First-principles data

[ωB97X-D3(BJ)] oxidative addition reaction RhCl(CO)2 + H2 → RhH2Cl(CO)2 in the gas phase: transition-state entropy at 298 K and 1 bar (relative to the separated reactants, singlet path, step 2 of 2) = -124.3 J/(mol K), zero-point contribution to the transition-state enthalpy (relative to the separated reactants, singlet path, step 2 of 2) = 11.1 kJ/mol
[ωB97X-D3(BJ)] gas-phase ligand exchange MoH2Cp2 + AlH3 → MoH3Cp + AlH2Cp: transition-state entropy at 298 K and 1 bar (relative to the separated reactants, singlet path, step 2 of 2) = -159.4 J/(mol K), zero-point contribution to the transition-state enthalpy (relative to the separated reactants, singlet path, step 2 of 2) = 10.5 kJ/mol
[ωB97X-D3(BJ)] gas-phase reaction SiCl(CH3)3 + Si(NH2)4 → Si(CH3)3(NHSi(NH2)3) + HCl, second reactant: a molecular model of an amino group; surface modeled: silicon nitride: transition-state entropy at 298 K and 1 bar (relative to the separated reactants, singlet path, step 1 of 2) = -176.7 J/(mol K), zero-point contribution to the transition-state enthalpy (relative to the separated reactants, singlet path, step 1 of 2) = 9.0 kJ/mol
[ωB97X-D3(BJ)] gas-phase ligand exchange Rh(cod)Cp + Al(CH3)3 → Rh(CH3)(cod) + Al(CH3)2Cp, cod: 1,5-cyclooctadiene: transition-state entropy at 298 K and 1 bar (relative to the separated reactants, singlet path, step 1 of 2) = -208.7 J/(mol K), zero-point contribution to the transition-state enthalpy (relative to the separated reactants, singlet path, step 1 of 2) = 7.0 kJ/mol